Relaxed structures from a DFT study of interstitial N at the 90° Shockley partial in C (Fd-3m)

They can include metastable forms and reference structures, such as a clean host or a free molecule. Learned potentials proposed many of the starting structures, and made any amorphous part.

The host after the guest has left (C576), relaxed in r2SCAN:
576
Lattice="12.3639 -12.4029 0.0097 13.8274 12.4029 -0.0127 0 0 10.0687" pbc="T T T"
C 12.919 -10.568 0.014
C 14.332 -10.036 0.015
C 14.275 -8.492 0.009
C 15.7 -7.96 0.005
C 12.799 -5.924 0.004
C 12.821 -4.379 0.004
C 14.288 -3.872 0.003
C 22.825 -2.422 0.023
C 9.961 -2.288 0.005
C 14.359 -2.329 0.002
C 2.357 -1.813 0.015
C 11.48 -1.79 0.005
C 24.08 -0.288 0.01
C 2.192 -0.246 0.034
C 11.63 -0.245 0.016
C 22.633 0.19 0.012
C 0.702 0.265 0.02
C 4.978 0.317 0.045
C 13.115 0.259 0.006
C 17.684 1.75 0.011
C 13.254 1.805 0.006
C 4.831 1.892 0.004
C 8.998 1.927 0.015
C 14.744 2.314 0.004
C 10.432 2.374 0.004
C 10.487 3.898 0.002
C 14.817 3.86 0.001
C 11.935 4.393 0.001
C 16.301 4.368 0.001
C 11.957 5.924 0.002
C 16.318 5.924 -0.002
C 9.082 6.432 0.009
C 13.401 6.439 0
C 17.788 6.448 -0.005
C 9.079 7.942 0.016
C 13.383 7.981 0
C 17.767 8.012 -0.007
C 10.503 8.46 0.013
C 14.82 8.506 -0.002
C 14.754 10.053 0.001
C 11.853 10.542 0.005
C 8.776 0.446 0.171
C 7.272 0.457 0.84
C 20.496 0.241 0.891
C 6.945 1.943 1.136
C 17.843 -6.435 1.249
C 7.663 -3.812 1.228
C 7.674 -2.232 1.199
C 9.265 -1.74 1.247
C 20.173 1.77 1.151
C 21.612 2.325 1.227
C 8.326 2.474 1.245
C 21.538 3.868 1.241
C 5.482 4.461 1.226
C 10.746 -10.582 1.267
C 12.171 -10.048 1.27
C 12.106 -8.503 1.266
C 16.424 -8.468 1.258
C 9.166 -7.996 1.258
C 13.542 -7.981 1.266
C 9.141 -6.435 1.256
C 13.524 -6.441 1.264
C 6.181 -5.937 1.259
C 10.608 -5.917 1.262
C 14.968 -5.928 1.262
C 19.287 -5.947 1.256
C 10.622 -4.361 1.262
C 14.989 -4.398 1.261
C 19.291 -4.44 1.262
C 6.17 -4.346 1.252
C 12.106 -3.858 1.264
C 16.436 -3.907 1.259
C 20.712 -3.922 1.28
C 16.493 -2.385 1.257
C 20.694 -2.374 1.29
C 3.128 -2.319 1.273
C 12.174 -2.314 1.266
C 17.928 -1.93 1.26
C 22.083 -1.871 1.279
C 4.588 -1.76 1.28
C 13.664 -1.809 1.263
C 18.051 -0.411 1.28
C 13.793 -0.264 1.263
C 21.936 -0.306 1.254
C 4.434 -0.198 1.342
C 9.516 -0.191 1.31
C 15.281 0.238 1.256
C 2.888 0.294 1.304
C 10.975 0.28 1.282
C 24.745 0.251 1.266
C 11.103 1.829 1.267
C 15.445 1.783 1.26
C 2.709 1.856 1.268
C 12.567 2.327 1.264
C 16.977 2.276 1.261
C 4.098 2.404 1.257
C 17.034 3.835 1.258
C 12.638 3.869 1.26
C 8.347 3.959 1.254
C 18.534 4.334 1.254
C 9.786 4.423 1.259
C 14.104 4.379 1.259
C 9.8 5.934 1.262
C 14.126 5.924 1.257
C 18.536 5.924 1.253
C 11.238 6.438 1.262
C 15.586 6.442 1.256
C 11.224 7.964 1.264
C 15.566 7.996 1.256
C 12.648 8.493 1.26
C 17.02 8.53 1.254
C 12.589 10.037 1.26
C 14.001 10.569 1.259
C 13.854 12.141 1.263
C 19.405 -0.141 1.699
C 7.37 -0.159 2.314
C 7.021 -1.698 2.447
C 6.204 2.47 2.432
C 12.922 -10.567 2.533
C 14.333 -10.034 2.533
C 9.916 -8.512 2.523
C 14.274 -8.494 2.526
C 11.364 -7.988 2.525
C 15.699 -7.969 2.522
C 6.923 -6.46 2.517
C 11.342 -6.437 2.522
C 15.685 -6.445 2.521
C 8.396 -5.918 2.513
C 12.799 -5.925 2.523
C 17.122 -5.942 2.514
C 12.82 -4.381 2.523
C 17.133 -4.436 2.52
C 8.397 -4.337 2.506
C 18.572 -3.972 2.525
C 14.284 -3.878 2.522
C 5.433 -3.817 2.517
C 9.894 -3.834 2.522
C 18.577 -2.497 2.543
C 22.812 -2.386 2.529
C 9.945 -2.277 2.528
C 14.352 -2.337 2.522
C 5.39 -2.219 2.511
C 2.35 -1.814 2.528
C 11.474 -1.787 2.531
C 15.812 -1.848 2.521
C 15.929 -0.298 2.52
C 24.061 -0.278 2.519
C 2.187 -0.244 2.54
C 11.623 -0.245 2.547
C 17.377 0.152 2.51
C 22.559 0.235 2.513
C 0.71 0.267 2.529
C 13.118 0.259 2.534
C 17.681 1.702 2.511
C 13.257 1.804 2.523
C 22.37 1.799 2.511
C 4.806 1.943 2.523
C 8.966 1.876 2.513
C 19.334 2.154 2.501
C 14.749 2.31 2.518
C 23.812 2.339 2.514
C 10.416 2.35 2.521
C 19.292 3.789 2.507
C 10.479 3.887 2.516
C 14.821 3.858 2.515
C 6.202 3.967 2.468
C 11.931 4.386 2.517
C 16.309 4.364 2.512
C 20.772 4.355 2.506
C 7.632 4.456 2.502
C 11.954 5.92 2.516
C 16.323 5.925 2.511
C 7.638 5.958 2.511
C 9.079 6.446 2.515
C 13.4 6.438 2.515
C 17.798 6.449 2.508
C 9.073 7.964 2.523
C 13.382 7.981 2.514
C 17.779 8.028 2.508
C 10.495 8.48 2.517
C 14.819 8.506 2.513
C 14.752 10.052 2.514
C 11.847 10.555 2.516
C 8.822 0.316 2.551
C 19.954 -1.965 2.668
C 5.026 0.446 2.696
C 19.571 -0.512 3.088
C 6.518 0.453 3.373
C 7.666 -2.229 3.748
C 18.107 -0.477 3.68
C 6.848 1.932 3.667
C 5.483 4.453 3.749
C 10.745 -10.584 3.791
C 12.171 -10.051 3.792
C 12.105 -8.504 3.787
C 16.421 -8.465 3.786
C 9.161 -8.005 3.782
C 13.541 -7.983 3.786
C 9.138 -6.439 3.777
C 13.523 -6.443 3.783
C 17.843 -6.441 3.771
C 19.286 -5.953 3.782
C 6.18 -5.938 3.773
C 10.607 -5.92 3.78
C 14.967 -5.931 3.782
C 19.293 -4.453 3.792
C 10.622 -4.364 3.78
C 14.986 -4.402 3.783
C 6.17 -4.349 3.772
C 20.731 -3.969 3.81
C 12.106 -3.86 3.782
C 16.431 -3.913 3.783
C 7.658 -3.813 3.764
C 16.478 -2.394 3.79
C 3.118 -2.328 3.778
C 12.177 -2.316 3.785
C 17.901 -1.957 3.787
C 22.093 -1.894 3.786
C 4.556 -1.761 3.776
C 13.666 -1.81 3.784
C 9.226 -1.741 3.806
C 13.801 -0.264 3.79
C 21.948 -0.317 3.773
C 4.284 -0.191 3.84
C 15.287 0.237 3.782
C 24.746 0.25 3.777
C 2.837 0.288 3.809
C 10.925 0.287 3.817
C 20.146 1.709 3.824
C 11.093 1.829 3.785
C 15.448 1.782 3.773
C 2.704 1.859 3.787
C 12.565 2.325 3.778
C 16.981 2.275 3.761
C 21.594 2.298 3.784
C 4.097 2.419 3.785
C 8.29 2.393 3.754
C 17.035 3.834 3.763
C 8.329 3.921 3.76
C 12.637 3.868 3.774
C 21.528 3.854 3.772
C 18.535 4.333 3.76
C 9.776 4.404 3.768
C 14.104 4.378 3.771
C 9.795 5.923 3.769
C 14.126 5.923 3.771
C 18.536 5.923 3.761
C 11.236 6.432 3.769
C 15.585 6.441 3.768
C 11.225 7.96 3.769
C 15.564 7.993 3.769
C 12.649 8.491 3.771
C 17.015 8.525 3.766
C 12.591 10.036 3.772
C 14.004 10.569 3.773
C 13.861 12.14 3.774
C 20.722 -2.468 3.85
C 9.37 -0.196 3.855
C 20.494 0.17 4.024
C 6.427 -0.178 4.828
C 9.907 -8.523 5.045
C 14.274 -8.493 5.046
C 11.359 -7.993 5.045
C 15.699 -7.962 5.042
C 6.918 -6.46 5.035
C 11.338 -6.44 5.042
C 15.688 -6.436 5.04
C 8.393 -5.925 5.031
C 12.798 -5.925 5.042
C 17.129 -5.932 5.034
C 12.82 -4.38 5.042
C 17.148 -4.413 5.042
C 8.4 -4.347 5.023
C 14.286 -3.873 5.042
C 5.4 -3.846 5.03
C 9.897 -3.842 5.037
C 22.834 -2.43 5.035
C 5.341 -2.291 5.024
C 9.961 -2.288 5.04
C 14.356 -2.33 5.045
C 2.358 -1.813 5.05
C 11.479 -1.79 5.041
C 15.828 -1.836 5.043
C 6.796 -1.723 4.959
C 15.996 -0.291 5.024
C 24.08 -0.291 5.033
C 17.552 0.189 5.003
C 22.63 0.183 5.017
C 13.116 0.259 5.041
C 17.697 1.739 5.002
C 13.255 1.805 5.036
C 22.363 1.76 5.046
C 4.831 1.892 5.039
C 8.998 1.927 5.048
C 19.254 2.236 5.029
C 14.745 2.314 5.029
C 23.802 2.328 5.044
C 6.206 2.448 4.964
C 10.432 2.373 5.036
C 19.265 3.82 5.021
C 10.488 3.897 5.031
C 14.817 3.859 5.027
C 6.197 3.953 4.997
C 7.631 4.439 5.018
C 11.935 4.392 5.031
C 16.302 4.367 5.022
C 20.754 4.354 5.025
C 7.64 5.939 5.024
C 11.957 5.923 5.03
C 16.318 5.924 5.023
C 9.087 6.416 5.029
C 13.402 6.439 5.029
C 17.788 6.447 5.02
C 9.088 7.914 5.036
C 13.384 7.981 5.03
C 17.767 8.012 5.021
C 10.508 8.451 5.025
C 14.821 8.506 5.03
C 14.755 10.053 5.033
C 11.858 10.538 5.029
C 12.918 -10.569 5.055
C 14.332 -10.037 5.053
C 18.595 -3.932 5.053
C 18.634 -2.403 5.07
C 20.08 -1.951 5.148
C 2.191 -0.246 5.072
C 11.63 -0.245 5.052
C 0.701 0.264 5.061
C 4.978 0.317 5.079
C 8.776 0.445 5.205
C 20.421 -0.462 5.502
C 7.272 0.456 5.874
C 7.674 -2.232 6.234
C 21.882 -0.474 6.163
C 6.945 1.942 6.17
C 10.733 -10.595 6.312
C 12.165 -10.056 6.311
C 12.101 -8.508 6.304
C 16.423 -8.471 6.294
C 9.14 -8.029 6.299
C 13.541 -7.983 6.303
C 9.126 -6.45 6.294
C 13.524 -6.44 6.3
C 17.842 -6.443 6.286
C 19.285 -5.965 6.294
C 6.176 -5.932 6.291
C 10.6 -5.927 6.299
C 14.972 -5.924 6.299
C 19.297 -4.466 6.302
C 10.618 -4.365 6.299
C 14.996 -4.388 6.3
C 6.168 -4.344 6.286
C 20.744 -4.023 6.309
C 12.104 -3.86 6.301
C 16.451 -3.888 6.3
C 7.661 -3.812 6.262
C 20.75 -2.543 6.338
C 3.127 -2.32 6.306
C 12.173 -2.313 6.303
C 16.517 -2.347 6.304
C 22.131 -1.973 6.295
C 17.975 -1.864 6.315
C 4.587 -1.76 6.314
C 13.664 -1.806 6.301
C 9.264 -1.74 6.281
C 13.8 -0.262 6.295
C 18.136 -0.306 6.33
C 9.516 -0.191 6.344
C 15.297 0.246 6.284
C 24.712 0.238 6.306
C 2.887 0.292 6.34
C 10.974 0.281 6.316
C 19.888 1.73 6.333
C 11.103 1.83 6.3
C 15.443 1.791 6.281
C 2.71 1.855 6.303
C 21.515 2.218 6.297
C 12.568 2.328 6.296
C 16.957 2.294 6.272
C 4.098 2.402 6.292
C 8.327 2.471 6.279
C 17.022 3.85 6.276
C 21.486 3.82 6.286
C 12.638 3.87 6.292
C 8.348 3.954 6.287
C 9.789 4.415 6.289
C 14.104 4.379 6.289
C 18.515 4.368 6.275
C 5.481 4.455 6.262
C 9.806 5.919 6.29
C 14.126 5.924 6.289
C 18.526 5.938 6.276
C 11.242 6.43 6.289
C 15.585 6.442 6.286
C 11.232 7.952 6.289
C 15.565 7.995 6.288
C 12.652 8.487 6.29
C 17.019 8.529 6.286
C 12.593 10.029 6.289
C 14.001 10.565 6.293
C 13.841 12.134 6.302
C 4.433 -0.199 6.377
C 19.574 0.205 6.53
C 7.37 -0.159 7.348
C 6.914 -6.458 7.55
C 8.387 -5.923 7.547
C 17.127 -5.936 7.549
C 8.394 -4.338 7.54
C 5.389 -2.218 7.545
C 7.02 -1.697 7.481
C 15.954 -0.27 7.549
C 17.412 0.231 7.541
C 22.389 0.152 7.547
C 22.287 1.723 7.544
C 17.628 1.786 7.543
C 8.966 1.876 7.548
C 19.177 2.33 7.536
C 23.775 2.301 7.547
C 6.204 2.467 7.467
C 14.817 3.862 7.548
C 19.233 3.862 7.539
C 6.202 3.962 7.503
C 7.632 4.447 7.538
C 16.3 4.372 7.544
C 20.739 4.355 7.539
C 7.641 5.943 7.547
C 16.319 5.93 7.544
C 13.4 6.436 7.55
C 17.792 6.459 7.541
C 13.383 7.978 7.55
C 17.776 8.031 7.542
C 14.818 8.503 7.548
C 14.751 10.049 7.549
C 11.853 10.533 7.549
C 12.921 -10.57 7.567
C 14.333 -10.036 7.568
C 9.89 -8.54 7.556
C 14.275 -8.494 7.561
C 11.352 -8.002 7.559
C 15.7 -7.968 7.556
C 11.334 -6.445 7.557
C 15.689 -6.439 7.555
C 12.797 -5.927 7.557
C 12.82 -4.38 7.557
C 17.147 -4.419 7.554
C 18.585 -3.953 7.558
C 14.289 -3.869 7.557
C 5.431 -3.815 7.551
C 9.891 -3.836 7.556
C 18.643 -2.425 7.559
C 22.844 -2.437 7.561
C 9.944 -2.278 7.562
C 14.36 -2.326 7.557
C 20.069 -2.138 7.571
C 2.349 -1.817 7.563
C 11.472 -1.786 7.565
C 15.829 -1.82 7.554
C 24 -0.313 7.554
C 2.184 -0.247 7.575
C 11.624 -0.243 7.58
C 0.702 0.262 7.563
C 8.823 0.316 7.585
C 13.121 0.262 7.566
C 13.258 1.807 7.556
C 4.806 1.94 7.558
C 14.747 2.315 7.55
C 10.418 2.35 7.556
C 10.48 3.886 7.552
C 11.932 4.386 7.552
C 11.955 5.919 7.551
C 9.091 6.412 7.552
C 9.093 7.902 7.556
C 10.511 8.443 7.552
C 5.027 0.444 7.73
C 6.519 0.452 8.408
C 19.572 0.214 8.54
C 19.886 1.74 8.738
C 6.848 1.931 8.702
C 10.736 -10.594 8.813
C 12.167 -10.056 8.818
C 12.103 -8.508 8.817
C 16.422 -8.466 8.819
C 9.142 -8.026 8.809
C 13.542 -7.983 8.817
C 9.127 -6.449 8.807
C 13.525 -6.439 8.815
C 17.844 -6.443 8.803
C 19.285 -5.958 8.813
C 6.176 -5.932 8.808
C 10.602 -5.926 8.812
C 14.973 -5.923 8.813
C 19.296 -4.459 8.816
C 10.619 -4.366 8.812
C 14.997 -4.387 8.813
C 6.168 -4.346 8.806
C 20.742 -4.013 8.825
C 12.105 -3.861 8.814
C 16.451 -3.886 8.809
C 7.657 -3.812 8.798
C 20.751 -2.534 8.809
C 3.117 -2.329 8.814
C 12.177 -2.315 8.817
C 16.517 -2.345 8.806
C 7.666 -2.228 8.782
C 22.132 -1.969 8.825
C 17.974 -1.859 8.797
C 4.556 -1.761 8.81
C 13.668 -1.806 8.815
C 9.225 -1.74 8.84
C 13.803 -0.26 8.82
C 18.128 -0.301 8.755
C 15.289 0.247 8.815
C 24.714 0.239 8.806
C 2.837 0.286 8.841
C 11.094 1.83 8.82
C 15.44 1.794 8.816
C 2.705 1.858 8.819
C 21.516 2.223 8.786
C 12.566 2.326 8.814
C 16.955 2.301 8.815
C 4.098 2.418 8.818
C 8.291 2.391 8.79
C 21.487 3.824 8.795
C 8.33 3.919 8.798
C 12.637 3.869 8.812
C 17.02 3.854 8.81
C 9.778 4.401 8.81
C 14.103 4.379 8.809
C 18.514 4.373 8.804
C 5.483 4.452 8.782
C 9.798 5.918 8.814
C 14.125 5.924 8.808
C 18.525 5.94 8.803
C 11.238 6.428 8.813
C 15.584 6.441 8.806
C 11.227 7.954 8.815
C 15.563 7.993 8.806
C 12.65 8.488 8.811
C 17.014 8.525 8.803
C 12.591 10.03 8.812
C 14.002 10.566 8.809
C 13.848 12.134 8.803
C 21.89 -0.467 8.925
C 4.284 -0.192 8.873
C 9.37 -0.195 8.889
C 10.925 0.288 8.851
C 20.438 -0.43 9.551
C 6.427 -0.178 9.862
C 20.077 -1.912 10.001
C 6.796 -1.723 9.993
C 22.371 1.77 10.042
C 19.255 2.258 10.038
C 23.807 2.332 10.049
C 6.206 2.449 9.999
C 6.197 3.955 10.031
C 9.91 -8.519 10.068
C 11.361 -7.991 10.072
C 6.919 -6.456 10.065
C 11.34 -6.438 10.072
C 15.689 -6.434 10.072
C 8.394 -5.922 10.062
C 17.131 -5.927 10.063
C 17.151 -4.406 10.065
C 8.401 -4.346 10.055
C 18.598 -3.92 10.065
C 5.4 -3.846 10.066
C 9.898 -3.841 10.069
C 18.639 -2.385 10.052
C 5.341 -2.291 10.059
C 15.831 -1.832 10.067
C 15.978 -0.284 10.066
C 17.5 0.204 10.061
C 19.262 3.831 10.054
C 7.631 4.442 10.053
C 20.756 4.362 10.054
C 7.639 5.946 10.061
